Relaxed structures from a DFT study of Cu substituting for Mo at the coincidence interface of tetragonal MoSi2(110) with Ti(0001)

They can include metastable forms and reference structures, such as a clean host or a free molecule. Learned potentials proposed many of the starting structures, and made any amorphous part.

A periodic cell (CuMo23Si48Ti36), relaxed in r2SCAN with the first 21 atoms held:
108
Lattice="9.0347 0 0 4.4959 7.8367 0 -0.3944 -0.2284 22.7739" pbc="T T T"
Ti 10.515 4.364 19.083
Ti 2.944 1.772 19.324
Ti 8.995 6.924 19.324
Ti 9.066 1.795 19.374
Ti 4.445 4.382 19.382
Ti 7.566 4.385 19.374
Ti 12.007 6.927 19.382
Ti 5.987 1.741 19.536
Ti 5.987 6.974 19.546
Si 1.507 1.673 21.552
Si 3.768 3.001 21.553
Si 8.192 3.019 21.574
Mo 10.505 4.358 21.635
Si 3.793 5.704 21.577
Si 8.194 5.726 21.552
Si 10.471 7.027 21.553
Mo 8.253 0.445 21.748
Mo 5.99 4.352 21.748
Mo 3.745 0.443 21.766
Si 5.981 1.738 21.974
Si 6.003 6.984 21.979
Si 9.79 3.944 1.082
Si 12.015 5.233 1.083
Si 3.04 0.034 1.239
Si 7.529 0.011 1.157
Si 5.236 1.307 1.237
Si 9.781 1.328 1.158
Mo 3.002 2.633 1.165
Mo 7.544 2.643 1.216
Si 5.253 3.94 1.158
Si 7.516 5.238 1.158
Mo 5.228 6.535 1.218
Mo 9.771 6.545 1.165
Si 1.887 1.991 3.428
Si 6.412 1.987 3.443
Si 4.112 3.282 3.427
Si 8.649 3.283 3.432
Mo 10.904 4.589 3.435
Si 4.122 5.894 3.444
Si 8.659 5.898 3.428
Si 10.887 7.185 3.428
Mo 4.138 0.671 3.462
Mo 8.657 0.668 3.455
Mo 6.385 4.591 3.455
Si 6.363 7.192 3.453
Si 3.03 0.028 5.717
Si 7.536 0.026 5.716
Si 0.74 1.323 5.716
Si 5.255 1.317 5.683
Mo 3.006 2.629 5.711
Mo 7.524 2.632 5.698
Si 5.269 3.938 5.716
Si 9.795 3.947 5.673
Si 2.973 5.228 5.704
Si 7.509 5.234 5.716
Mo 5.25 6.547 5.713
Mo 9.769 6.55 5.711
Si 6.393 1.976 7.885
Si 8.653 3.285 7.891
Si 4.154 5.912 7.919
Si 6.352 7.185 7.92
Mo 4.179 0.694 7.963
Mo 8.651 0.683 7.994
Si 1.866 1.988 8.024
Si 4.145 3.276 8.024
Mo 6.395 4.578 7.994
Mo 10.866 4.567 7.962
Si 8.646 5.88 8.025
Si 10.897 7.216 8.024
Cu 7.514 2.625 9.82
Si 2.965 -0.009 9.957
Si 3.051 5.274 9.956
Mo 3.01 2.637 10.207
Mo 5.252 6.548 10.178
Mo 9.779 6.549 10.207
Si 7.558 0.005 10.46
Si 5.086 1.219 10.536
Si 0.78 1.278 10.461
Si 5.262 3.967 10.461
Si 7.49 5.291 10.461
Si 9.99 4.059 10.562
Ti 7.507 2.622 12.323
Ti 3.074 0.055 12.402
Ti 2.982 5.233 12.409
Ti 6.05 0.025 12.644
Ti 4.529 2.649 12.644
Ti -0.005 0.022 12.663
Ti 1.449 2.595 12.653
Ti 6.01 5.236 12.663
Ti 8.965 5.216 12.653
Ti 3.007 1.652 14.806
Ti 6.07 1.789 14.821
Ti 8.883 1.793 14.8
Ti 7.472 4.227 14.8
Ti 4.423 4.414 14.818
Ti 10.603 4.415 14.787
Ti 12.023 6.891 14.819
Ti 6.085 7.031 14.833
Ti 8.922 7.038 14.806
Ti 1.479 2.594 17.019
Ti 8.979 5.244 17.019
Ti 0.047 -0.013 17.139
Ti 2.952 -0.017 17.147
Ti 6.025 0.047 17.128
Ti 4.537 2.619 17.128
Ti 3.025 5.259 17.077
Ti 6.005 5.298 17.14
Ti 7.475 2.602 17.162

A periodic cell (CuMo23Si48Ti36), relaxed in r2SCAN with the first 21 atoms held:
108
Lattice="9.0347 0 0 4.4959 7.8367 0 -0.3944 -0.2284 22.7739" pbc="T T T"
Ti 10.515 4.364 19.083
Ti 2.944 1.772 19.324
Ti 8.995 6.924 19.324
Ti 9.066 1.795 19.374
Ti 4.445 4.382 19.382
Ti 7.566 4.385 19.374
Ti 12.007 6.927 19.382
Ti 5.987 1.741 19.536
Ti 5.987 6.974 19.546
Si 1.507 1.673 21.552
Si 3.768 3.001 21.553
Si 8.192 3.019 21.574
Mo 10.505 4.358 21.635
Si 3.793 5.704 21.577
Si 8.194 5.726 21.552
Si 10.471 7.027 21.553
Mo 8.253 0.445 21.748
Mo 5.99 4.352 21.748
Mo 3.745 0.443 21.766
Si 5.981 1.738 21.974
Si 6.003 6.984 21.979
Si 9.785 3.945 1.081
Si 12.011 5.234 1.081
Si 3.038 0.039 1.237
Si 7.526 0.014 1.152
Si 5.235 1.311 1.237
Si 9.777 1.331 1.155
Mo 2.999 2.635 1.163
Mo 7.54 2.645 1.219
Si 5.25 3.941 1.154
Si 7.513 5.239 1.153
Mo 5.224 6.537 1.216
Mo 9.767 6.547 1.162
Si 1.88 1.996 3.423
Si 4.107 3.285 3.423
Si 8.639 3.284 3.446
Mo 10.895 4.59 3.431
Si 4.114 5.896 3.432
Si 8.653 5.9 3.414
Si 6.356 7.196 3.442
Si 10.88 7.191 3.414
Mo 4.134 0.678 3.458
Mo 8.649 0.673 3.452
Si 6.409 1.994 3.456
Mo 6.379 4.594 3.452
Si 3.012 0.033 5.683
Si 7.532 0.04 5.704
Si 0.717 1.327 5.71
Si 5.261 1.335 5.695
Mo 2.996 2.636 5.718
Mo 7.516 2.639 5.724
Si 5.271 3.947 5.712
Si 9.772 3.942 5.684
Si 2.971 5.235 5.675
Si 7.493 5.23 5.705
Mo 5.239 6.552 5.693
Mo 9.76 6.554 5.694
Mo 4.148 0.685 7.923
Mo 10.875 4.594 7.937
Si 4.138 5.91 7.911
Si 8.64 5.908 7.922
Si 6.331 7.192 7.891
Si 10.874 7.206 7.921
Mo 8.611 0.669 8.011
Si 1.851 1.99 7.978
Si 4.136 3.289 7.987
Mo 6.411 4.607 8.018
Si 6.389 1.992 8.052
Si 8.635 3.287 8.055
Si 2.903 0.079 9.915
Si 3.034 5.224 9.969
Mo 5.235 6.555 10.136
Cu 9.744 6.552 10.064
Mo 2.998 2.632 10.151
Si 5.182 1.26 10.321
Mo 7.507 2.648 10.276
Si 9.844 3.969 10.337
Si 7.582 -0.003 10.381
Si 0.769 1.289 10.396
Si 5.218 3.985 10.409
Si 7.456 5.311 10.379
Ti 2.951 0.016 12.349
Ti 3.161 5.119 12.404
Ti 6.062 0.053 12.517
Ti 4.574 2.53 12.537
Ti 8.956 5.16 12.529
Ti 0.015 0.042 12.61
Ti 1.438 2.619 12.559
Ti 6.081 5.197 12.627
Ti 7.536 2.595 12.849
Ti 10.543 4.389 14.73
Ti 8.976 7.002 14.698
Ti 3.013 1.694 14.752
Ti 4.507 4.317 14.796
Ti 6.039 6.986 14.812
Ti 12.017 6.954 14.769
Ti 5.976 1.695 14.882
Ti 9.048 1.702 14.889
Ti 7.52 4.373 14.891
Ti 1.516 2.611 17.034
Ti 3.038 5.255 17.036
Ti 9.017 5.269 17.038
Ti 2.975 -0.022 17.09
Ti 6.026 0.02 17.138
Ti 0.049 -0.034 17.159
Ti 4.535 2.611 17.151
Ti 7.477 2.594 17.182
Ti 5.997 5.293 17.163

A periodic cell (CuMo23Si48Ti36), relaxed in r2SCAN with the first 21 atoms held:
108
Lattice="9.0347 0 0 4.4959 7.8367 0 -0.3944 -0.2284 22.7739" pbc="T T T"
Ti 10.515 4.364 19.083
Ti 2.944 1.772 19.324
Ti 8.995 6.924 19.324
Ti 9.066 1.795 19.374
Ti 4.445 4.382 19.382
Ti 7.566 4.385 19.374
Ti 12.007 6.927 19.382
Ti 5.987 1.741 19.536
Ti 5.987 6.974 19.546
Si 1.507 1.673 21.552
Si 3.768 3.001 21.553
Si 8.192 3.019 21.574
Mo 10.505 4.358 21.635
Si 3.793 5.704 21.577
Si 8.194 5.726 21.552
Si 10.471 7.027 21.553
Mo 8.253 0.445 21.748
Mo 5.99 4.352 21.748
Mo 3.745 0.443 21.766
Si 5.981 1.738 21.974
Si 6.003 6.984 21.979
Si 9.786 3.942 1.079
Si 12.012 5.231 1.078
Si 3.041 0.035 1.236
Si 7.527 0.011 1.153
Si 5.237 1.307 1.236
Si 9.778 1.328 1.154
Mo 3 2.632 1.167
Mo 7.541 2.642 1.221
Si 5.252 3.938 1.153
Si 7.515 5.236 1.154
Mo 5.227 6.534 1.219
Mo 9.769 6.544 1.167
Si 1.882 1.991 3.42
Si 4.11 3.279 3.42
Si 8.641 3.279 3.446
Mo 10.897 4.585 3.435
Si 4.117 5.891 3.429
Si 8.656 5.894 3.42
Si 6.359 7.19 3.439
Si 10.882 7.185 3.42
Mo 4.138 0.671 3.461
Mo 8.652 0.669 3.458
Si 6.412 1.988 3.456
Mo 6.383 4.586 3.458
Si 3.027 0.027 5.68
Si 7.532 0.028 5.707
Si 0.728 1.321 5.708
Si 5.265 1.323 5.697
Mo 3 2.626 5.703
Si 5.27 3.935 5.707
Si 9.775 3.936 5.683
Si 2.965 5.224 5.669
Si 7.501 5.226 5.708
Mo 5.244 6.544 5.702
Mo 9.764 6.547 5.703
Mo 7.519 2.629 5.751
Mo 4.153 0.679 7.926
Mo 10.879 4.575 7.926
Si 4.123 5.895 7.862
Si 6.366 7.193 7.858
Mo 8.665 0.642 8.034
Si 1.866 1.982 7.977
Si 4.129 3.273 7.977
Mo 6.366 4.612 8.035
Si 8.641 5.884 7.978
Si 10.887 7.205 7.977
Si 6.405 1.984 8.06
Si 8.629 3.272 8.06
Si 3.044 0.036 9.941
Si 2.95 5.215 9.946
Cu 5.245 6.545 10.039
Mo 2.995 2.633 10.143
Mo 9.768 6.539 10.143
Mo 7.515 2.626 10.277
Si 7.525 -0.027 10.366
Si 0.786 1.297 10.355
Si 5.205 1.288 10.361
Si 5.218 3.955 10.366
Si 9.82 3.961 10.373
Si 7.509 5.288 10.356
Ti 3.041 0.032 12.36
Ti 2.96 5.218 12.371
Ti -0.034 0.098 12.594
Ti 6.037 0.068 12.552
Ti 1.437 2.583 12.559
Ti 4.562 2.614 12.552
Ti 6.062 5.17 12.594
Ti 8.95 5.208 12.559
Ti 7.527 2.631 12.851
Ti 3.014 1.685 14.745
Ti 10.547 4.381 14.74
Ti 8.956 7.025 14.746
Ti 4.474 4.366 14.767
Ti 6.022 6.992 14.774
Ti 12.009 6.956 14.766
Ti 5.974 1.731 14.881
Ti 9.028 1.721 14.893
Ti 7.484 4.386 14.893
Ti 1.513 2.609 17.04
Ti 3.031 5.261 17.037
Ti 9.009 5.265 17.039
Ti 2.95 -0.018 17.093
Ti 6.026 0.033 17.14
Ti 4.526 2.623 17.14
Ti 0.046 -0.033 17.156
Ti 7.474 2.602 17.19
Ti 5.989 5.306 17.157

A periodic cell (CuMo23Si48Ti36), relaxed in r2SCAN with the first 21 atoms held:
108
Lattice="9.0347 0 0 4.4959 7.8367 0 -0.3944 -0.2284 22.7739" pbc="T T T"
Ti 10.515 4.364 19.083
Ti 2.944 1.772 19.324
Ti 8.995 6.924 19.324
Ti 9.066 1.795 19.374
Ti 4.445 4.382 19.382
Ti 7.566 4.385 19.374
Ti 12.007 6.927 19.382
Ti 5.987 1.741 19.536
Ti 5.987 6.974 19.546
Si 1.507 1.673 21.552
Si 3.768 3.001 21.553
Si 8.192 3.019 21.574
Mo 10.505 4.358 21.635
Si 3.793 5.704 21.577
Si 8.194 5.726 21.552
Si 10.471 7.027 21.553
Mo 8.253 0.445 21.748
Mo 5.99 4.352 21.748
Mo 3.745 0.443 21.766
Si 5.981 1.738 21.974
Si 6.003 6.984 21.979
Si 9.785 3.942 1.083
Si 12.009 5.23 1.083
Si 3.04 0.035 1.233
Si 7.524 0.009 1.154
Si 5.234 1.306 1.233
Si 9.776 1.328 1.155
Mo 2.997 2.633 1.159
Mo 7.54 2.642 1.218
Si 5.249 3.938 1.154
Si 7.514 5.235 1.155
Mo 5.224 6.533 1.216
Mo 9.768 6.542 1.159
Mo 4.135 0.67 3.449
Mo 8.648 0.666 3.447
Si 1.875 1.989 3.419
Si 6.412 1.989 3.446
Si 4.108 3.282 3.419
Mo 6.377 4.586 3.447
Mo 10.893 4.584 3.442
Si 4.114 5.89 3.436
Si 8.65 5.889 3.418
Si 6.353 7.187 3.434
Si 10.883 7.183 3.419
Si 8.636 3.276 3.453
Si 3.013 0.02 5.644
Si 7.52 0.026 5.715
Si 0.728 1.322 5.712
Si 5.268 1.326 5.653
Mo 2.994 2.62 5.698
Mo 7.505 2.622 5.724
Si 5.26 3.927 5.715
Si 9.767 3.932 5.693
Si 2.97 5.228 5.683
Si 7.501 5.227 5.713
Mo 5.25 6.549 5.688
Mo 9.754 6.546 5.698
Cu 4.191 0.706 7.707
Mo 10.877 4.576 7.929
Si 4.131 5.901 7.905
Si 6.274 7.142 7.902
Mo 8.652 0.675 7.976
Si 1.855 2.01 7.986
Si 4.118 3.273 7.992
Mo 6.386 4.586 7.976
Si 8.657 5.863 7.987
Si 10.88 7.197 7.992
Si 6.424 1.996 8.06
Si 8.627 3.273 8.069
Si 3.094 0.068 9.74
Si 3.018 5.257 9.95
Mo 5.253 6.551 10.139
Mo 3.007 2.645 10.17
Mo 9.782 6.548 10.17
Mo 7.493 2.616 10.271
Si 9.82 3.964 10.343
Si 7.545 -0.051 10.407
Si 0.823 1.25 10.393
Si 5.205 3.988 10.406
Si 7.485 5.346 10.393
Si 5.175 1.274 10.494
Ti 2.995 0.012 12.241
Ti 3.03 5.264 12.383
Ti 1.466 2.613 12.544
Ti 8.988 5.226 12.544
Ti 0.02 0.084 12.616
Ti 6.061 0.113 12.62
Ti 4.61 2.618 12.62
Ti 6.074 5.23 12.616
Ti 7.551 2.649 12.827
Ti 3.02 1.671 14.736
Ti 10.58 4.402 14.73
Ti 8.944 7.043 14.737
Ti 4.472 4.398 14.792
Ti 12.03 6.944 14.792
Ti 6.076 7.026 14.788
Ti 6.018 1.76 14.918
Ti 9.025 1.751 14.887
Ti 7.505 4.374 14.887
Ti 1.521 2.613 17.031
Ti 3.036 5.266 17.05
Ti 9.016 5.272 17.029
Ti 2.972 -0.004 17.101
Ti 6.032 0.034 17.149
Ti 4.528 2.632 17.149
Ti 0.049 -0.022 17.153
Ti 7.488 2.611 17.203
Ti 5.997 5.305 17.154

A slab (CuMo23Si48Ti36, net moment 10.1 μB), relaxed in r2SCAN with the first 21 atoms held:
108
Lattice="9.0347 0 0 4.4959 7.8367 0 0 0 33.43" pbc="T T F"
Ti 10.516 4.363 13.016
Ti 2.945 1.771 13.257
Ti 9.066 1.794 13.306
Ti 4.446 4.381 13.315
Ti 7.566 4.384 13.306
Ti 8.995 6.923 13.257
Ti 12.007 6.926 13.315
Ti 5.987 1.74 13.469
Ti 5.987 6.973 13.479
Si 1.507 1.672 15.484
Si 3.769 3 15.485
Si 8.193 3.018 15.507
Si 3.794 5.703 15.51
Si 8.194 5.725 15.484
Si 10.472 7.026 15.485
Mo 10.506 4.357 15.568
Mo 3.746 0.442 15.699
Mo 8.253 0.444 15.681
Mo 5.991 4.351 15.681
Si 5.982 1.737 15.907
Si 6.004 6.983 15.912
Ti 2.999 0.012 6.517
Ti 4.502 2.627 6.548
Ti 7.509 2.627 6.513
Ti 12.029 5.244 6.507
Ti 6.012 0.019 6.551
Ti 9.025 0.014 6.553
Ti 10.521 2.615 6.56
Ti 5.999 5.241 6.554
Ti 8.999 5.244 6.559
Ti 3.013 1.72 8.692
Ti 6.024 1.767 8.714
Ti 8.965 1.756 8.698
Ti 7.481 4.322 8.698
Ti 4.479 4.369 8.69
Ti 10.542 4.382 8.664
Ti 6.005 6.988 8.718
Ti 8.981 7.01 8.693
Ti 12.009 6.965 8.691
Ti 10.52 2.593 10.976
Ti 8.984 5.248 10.977
Ti 3.026 5.259 11.003
Ti 6.025 0.051 11.084
Ti 4.539 2.615 11.084
Ti 7.479 2.605 11.107
Ti 6.002 5.294 11.096
Ti 4.537 7.822 11.096
Ti 7.44 7.814 11.079
Si 9.395 3.714 17.787
Si 11.622 5.004 17.789
Si 4.842 1.077 17.943
Si 9.386 1.099 17.863
Mo 2.608 2.403 17.868
Mo 7.15 2.414 17.921
Si 4.858 3.711 17.863
Si 7.122 5.008 17.863
Mo 4.833 6.305 17.922
Mo 9.376 6.316 17.869
Si 7.14 7.641 17.947
Si 11.63 7.617 17.863
Si 1.491 1.76 20.128
Si 3.719 3.053 20.128
Si 8.255 3.054 20.141
Mo 10.51 4.36 20.14
Si 8.263 5.667 20.129
Si 10.493 6.956 20.128
Mo 3.743 0.441 20.169
Mo 8.262 0.437 20.152
Si 6.015 1.757 20.151
Mo 5.989 4.362 20.152
Si 3.729 5.665 20.154
Si 5.966 6.961 20.165
Si 4.857 1.086 22.404
Si 9.382 1.089 22.404
Mo 2.609 2.4 22.414
Mo 7.128 2.402 22.393
Si 4.869 3.712 22.404
Si 9.401 3.718 22.39
Si 7.111 5.009 22.404
Si 11.623 5.005 22.41
Mo 4.854 6.317 22.43
Mo 9.373 6.319 22.414
Si 7.119 7.629 22.424
Si 11.637 7.627 22.404
Si 6.004 1.751 24.602
Si 8.251 3.052 24.6
Mo 3.768 0.455 24.68
Mo 8.252 0.457 24.662
Si 1.496 1.752 24.701
Si 3.72 3.049 24.701
Mo 6 4.344 24.662
Mo 10.484 4.346 24.678
Si 3.744 5.674 24.705
Si 8.258 5.676 24.701
Si 5.967 6.962 24.706
Si 10.49 6.96 24.701
Cu 7.127 2.401 26.623
Mo 2.608 2.401 26.849
Mo 4.856 6.319 26.84
Mo 9.374 6.319 26.849
Si 9.38 1.056 26.949
Si 4.871 3.746 26.948
Si 7.081 5.025 26.949
Si 11.667 7.613 26.948
Si 4.843 1.078 26.968
Si 9.409 3.723 26.967
Si 11.602 4.994 26.982
Si 7.145 7.644 26.983

A slab (CuMo23Si48Ti36, net moment 8.7 μB), relaxed in r2SCAN with the first 21 atoms held:
108
Lattice="9.0347 0 0 4.4959 7.8367 0 0 0 33.43" pbc="T T F"
Ti 10.516 4.363 13.016
Ti 2.945 1.771 13.257
Ti 9.066 1.794 13.306
Ti 4.446 4.381 13.315
Ti 7.566 4.384 13.306
Ti 8.995 6.923 13.257
Ti 12.007 6.926 13.315
Ti 5.987 1.74 13.469
Ti 5.987 6.973 13.479
Si 1.507 1.672 15.484
Si 3.769 3 15.485
Si 8.193 3.018 15.507
Si 3.794 5.703 15.51
Si 8.194 5.725 15.484
Si 10.472 7.026 15.485
Mo 10.506 4.357 15.568
Mo 3.746 0.442 15.699
Mo 8.253 0.444 15.681
Mo 5.991 4.351 15.681
Si 5.982 1.737 15.907
Si 6.004 6.983 15.912
Cu 9.071 3.762 4.74
Ti 3.012 0.013 6.518
Ti 5.998 0.017 6.52
Ti 7.527 2.637 6.503
Ti 10.514 2.624 6.534
Ti 6.033 5.218 6.495
Ti 11.976 5.214 6.456
Ti 9.028 0.001 6.612
Ti 4.503 2.599 6.628
Ti 8.999 5.279 6.699
Ti 2.947 1.7 8.711
Ti 6.077 1.722 8.728
Ti 8.981 1.786 8.714
Ti 7.418 4.288 8.733
Ti 10.593 4.328 8.701
Ti 4.483 4.436 8.669
Ti 6.057 6.928 8.716
Ti 11.95 6.927 8.68
Ti 9.002 7.114 8.744
Ti 8.98 5.249 10.943
Ti 10.511 2.589 10.995
Ti 3.033 5.26 11.008
Ti 6.039 0.056 11.098
Ti 4.536 2.62 11.056
Ti 7.482 2.603 11.115
Ti 5.995 5.291 11.105
Ti 4.534 7.815 11.073
Ti 7.427 7.816 11.09
Si 9.393 3.713 17.789
Si 11.621 5.003 17.792
Si 4.844 1.078 17.945
Si 9.386 1.099 17.864
Mo 2.607 2.402 17.863
Mo 7.15 2.414 17.92
Si 4.858 3.71 17.863
Si 7.123 5.008 17.865
Mo 4.833 6.304 17.918
Mo 9.376 6.316 17.863
Si 7.14 7.641 17.949
Si 11.63 7.617 17.864
Mo 8.263 0.435 20.144
Si 1.489 1.761 20.127
Si 3.719 3.052 20.126
Mo 5.988 4.363 20.148
Mo 10.507 4.358 20.137
Si 8.262 5.666 20.127
Si 10.492 6.958 20.127
Mo 3.744 0.442 20.167
Si 6.017 1.757 20.164
Si 8.252 3.051 20.153
Si 3.727 5.664 20.153
Si 5.967 6.961 20.164
Si 4.873 1.096 22.432
Si 9.376 1.091 22.401
Mo 2.604 2.399 22.402
Mo 7.132 2.395 22.396
Si 4.872 3.703 22.4
Si 9.384 3.709 22.417
Si 7.117 5.002 22.4
Si 11.618 5.005 22.398
Mo 4.852 6.318 22.421
Mo 9.375 6.322 22.402
Si 7.119 7.632 22.413
Si 11.637 7.632 22.401
Mo 5.997 4.348 24.623
Mo 8.264 0.433 24.669
Mo 3.759 0.457 24.665
Si 1.47 1.749 24.674
Si 6.043 1.773 24.735
Si 3.703 3.043 24.675
Si 8.211 3.029 24.733
Mo 10.485 4.353 24.663
Si 3.748 5.649 24.69
Si 8.271 5.687 24.675
Si 5.985 6.945 24.692
Si 10.504 6.981 24.674
Mo 2.52 2.377 26.825
Mo 4.924 6.2 26.826
Mo 9.437 6.382 26.825
Si 9.403 0.929 26.925
Si 4.785 1.119 26.946
Si 4.893 3.619 26.854
Si 9.401 3.793 26.945
Si 7.179 4.942 26.854
Si 11.62 4.955 26.938
Si 11.764 7.528 26.925
Si 7.168 7.609 26.94

A slab (CuMo23Si48Ti36, net moment 8.7 μB), relaxed in r2SCAN with the first 21 atoms held:
108
Lattice="9.0347 0 0 4.4959 7.8367 0 0 0 33.43" pbc="T T F"
Ti 10.516 4.363 13.016
Ti 2.945 1.771 13.257
Ti 9.066 1.794 13.306
Ti 4.446 4.381 13.315
Ti 7.566 4.384 13.306
Ti 8.995 6.923 13.257
Ti 12.007 6.926 13.315
Ti 5.987 1.74 13.469
Ti 5.987 6.973 13.479
Si 1.507 1.672 15.484
Si 3.769 3 15.485
Si 8.193 3.018 15.507
Si 3.794 5.703 15.51
Si 8.194 5.725 15.484
Si 10.472 7.026 15.485
Mo 10.506 4.357 15.568
Mo 3.746 0.442 15.699
Mo 8.253 0.444 15.681
Mo 5.991 4.351 15.681
Si 5.982 1.737 15.907
Si 6.004 6.983 15.912
Cu 4.589 6.349 4.72
Ti 7.531 2.63 6.514
Ti 10.514 2.616 6.525
Ti 6 5.237 6.538
Ti 3.014 5.254 6.485
Ti 7.45 7.822 6.469
Ti 10.542 7.83 6.484
Ti 4.504 2.613 6.615
Ti 8.997 5.223 6.643
Ti 9.03 0.044 6.669
Ti 2.945 1.681 8.682
Ti 6.079 1.705 8.708
Ti 8.988 1.841 8.738
Ti 7.427 4.297 8.729
Ti 10.597 4.336 8.673
Ti 4.488 4.407 8.706
Ti 6.054 6.931 8.745
Ti 11.953 6.94 8.716
Ti 9.001 7.079 8.677
Ti 8.988 5.253 10.943
Ti 1.494 2.598 10.993
Ti 3.03 5.256 11.009
Ti 6.02 0.05 11.09
Ti 4.537 2.607 11.06
Ti 7.468 2.602 11.117
Ti 5.996 5.294 11.11
Ti 4.538 7.824 11.066
Ti 7.441 7.81 11.082
Si 9.393 3.713 17.789
Si 11.621 5.003 17.793
Si 4.844 1.079 17.945
Si 9.386 1.099 17.865
Mo 2.607 2.402 17.863
Mo 7.15 2.414 17.92
Si 4.858 3.71 17.864
Si 7.123 5.008 17.865
Mo 4.832 6.304 17.918
Mo 9.376 6.316 17.863
Si 7.14 7.641 17.949
Si 11.63 7.617 17.864
Mo 8.263 0.435 20.144
Si 1.489 1.761 20.127
Si 3.719 3.052 20.127
Mo 5.988 4.363 20.148
Mo 10.507 4.358 20.137
Si 8.262 5.666 20.127
Si 10.492 6.958 20.127
Mo 3.744 0.442 20.167
Si 6.017 1.757 20.164
Si 8.252 3.051 20.153
Si 3.727 5.664 20.153
Si 5.967 6.962 20.164
Si 4.872 1.096 22.432
Si 9.376 1.091 22.401
Mo 2.604 2.399 22.402
Mo 7.132 2.394 22.396
Si 4.872 3.703 22.4
Si 9.384 3.709 22.417
Si 7.117 5.002 22.4
Si 11.618 5.005 22.398
Mo 4.852 6.318 22.421
Mo 9.375 6.322 22.402
Si 7.119 7.632 22.413
Si 11.637 7.632 22.401
Mo 5.997 4.348 24.623
Mo 8.264 0.433 24.669
Mo 3.758 0.457 24.665
Si 1.47 1.749 24.674
Si 6.043 1.773 24.736
Si 3.703 3.043 24.675
Si 8.211 3.028 24.734
Mo 10.485 4.354 24.663
Si 3.748 5.649 24.69
Si 8.271 5.687 24.675
Si 5.985 6.945 24.691
Si 10.504 6.981 24.674
Mo 2.52 2.377 26.825
Mo 4.924 6.2 26.826
Mo 9.437 6.383 26.825
Si 9.403 0.928 26.925
Si 4.784 1.119 26.946
Si 4.894 3.618 26.854
Si 9.401 3.793 26.946
Si 7.179 4.94 26.855
Si 11.62 4.955 26.938
Si 11.764 7.527 26.925
Si 7.168 7.609 26.94
